DFT results

The reaction O-TaCl4* + AlHMe2 → O-TaHCl3* + AlMe2Cl (ligand swap with a co-reactant; following O-H* + TaCl5 → O-TaCl4* + HCl; the grafted Ta is bonded to one O and one OH of the surface) on α-cristobalite SiO2(101) with single silanols (one OH per surface Si) at 4.9 per nm² (1.63 nm² cell) was studied in transition-state theory on rev-vdW-DF2//r²SCAN+rVV10 (remark: not checked against measurements; the products lie above the transition state; the saddle may be that of another motion), where its common logarithm of the barrier-crossing frequency per free site, in s⁻¹, from the gas at 1 Torr and 400 °C equals 4.6, its log10 k (s⁻¹) for barrier crossing from the adsorbed state, 100 °C equals 5.7, its log10 k (s⁻¹) for barrier crossing from the adsorbed state, 200 °C equals 7.2, its log10 k (s⁻¹) for barrier crossing from the adsorbed state, 300 °C equals 8.2 and its log10 k (s⁻¹) for barrier crossing from the adsorbed state, 400 °C equals 8.9.